Simulation summary

formula & symmetry & system & theory & result \\
\hline
monoclinic Nd2NI3 & C2/m, #12 & (100)-oriented surface & r²SCAN+rVV10 & surface energy σ 0.19 J m-2 \\
SrCaMgSi2O7 & P21 & - & HSE06 & computed energy gap 6.31 eV \\